Calculated properties

CaIrO3-type NaMgF₃
functional: HSE06
calculated band gap: 9.4 eV

KNa₃WO₅ (#12)
functional: PBE
calculated least direct gap: 3.71 eV

VIrAs (Pnma)
functional: r²SCAN
volume: 15 Å³/atom

SrEuMgNbO₆ (#8)
functional: r²SCAN
formation energy: -3.1 eV/atom

ScOsBe2B2 (Cmmm)
functional: r²SCAN
magnetic moment: 0.0 μB/atom

Rb₂PbBr₆ (#225)
functional: r²SCAN+rVV10
magnetic moment: 0.0 μB/atom

Na2CuAs (Cmcm)
functional: r²SCAN
formation energy: -0.5 eV/atom

CsVBr3 (P63/mmc), transition: Néel
functional: r²SCAN+U fit to orders
Curie-Weiss temperature by the fit to orders: -339 K
magnon bandwidth by the fit to orders: 55 meV
magnon speed by the fit to orders: 26.7 km/s

ZrCoGe (#129), no spin
functional: r²SCAN
bulk modulus: 163 GPa

MnV2O7 (P21/c)
functional: r²SCAN+U
formation energy: -2.1 eV/atom

Zr₂H (#164)
functional: r²SCAN
shear modulus: 27 GPa
Young's modulus: 74 GPa

RbSbF₆ (#148)
functional: HSE06
calculated least direct gap: 7.77 eV

Li₃PaSe₄ (#13)
functional: r²SCAN
electronic permittivity by r2SCAN: 6.85

HoAu₂ (#139)
functional: r²SCAN
remark: 4f moments left out
magnetic moment: 0.0 μB/atom

Ca₂BrClF₂ (#99)
functional: evGW0
calculated band gap: 8.8 eV

Mn₂VO₅ (#15), element: Mn
functional: PBEsol+U+V
mean U by linear response: 7.38 eV
mean V to the ligands by linear response: 1.18 eV
d share of the valence-band top by PBEsol+U+V: 26 %

TlCdBr3 (Pnma)
functional: r²SCAN
magnetic moment: 0.0 μB/atom

V₃Os (#223)
functional: PBE
density: 10.42 g/cm³
energy above competing phases: 23 meV/atom
cohesive energy: 6.47 eV/atom
states at Fermi level: 0.85 per eV per atom

HoPd₄Au₂Hg (#139)
functional: vdW-DF3-opt2
remark: 4f moments left out
magnetic moment: 0.0 μB/atom

Th₃Ni₃Bi₄ (#220)
functional: r²SCAN
volume: 24 Å³/atom

BaCuSF (P4/nmm)
functional: an optimally tuned hybrid (PBE-based, with a spin-orbit correction)
calculated excess of the least direct gap over the band gap, by the optimally tuned hybrid: 0.00 eV

Y₂RhIn₈ (#123)
functional: r²SCAN
bulk modulus: 71 GPa

LuTiO3 (Pnma), double counting: following, kelvin: 1200
functional: PBEsol+DMFT at 1200 K
magnetic ions' share of the states at the poorer edge of the gap by DMFT, taken as 0 if there is no gap or a wide band sets it: 85 %

Ba₂TaO₃(BO₃) (#63)
functional: r²SCAN
formation energy: -3.1 eV/atom

SrPdF₄ (#131)
functional: r²SCAN+rVV10
formation energy: -2.8 eV/atom

La₂Te₂S (#72)
functional: PBE
magnetic moment: 0.0 μB/atom

Tl₂SiF₆ (#225)
functional: r²SCAN+rVV10
volume: 16 Å³/atom

Li2TiO3 (Imm2)
functional: GW (G0W0@r²SCAN)
calculated band gap: 4.8 eV

W₂NiBe₂Si (#12)
functional: r²SCAN
volume: 11 Å³/atom

MgCo₂NiC (#123)
functional: r²SCAN
largest atomic moment: 1.35 μB
magnetisation: 0.00 T
size of the spin polarisation at Fermi level: 0.0 %
lead of parallel spins over the best other order: -27 meV per magnetic atom

Cs₂UO₄ (#139), no spin
functional: r²SCAN+rVV10
volume: 20 Å³/atom

Na₃VO₄ (#186)
functional: r²SCAN
magnetic moment: 0.0 μB/atom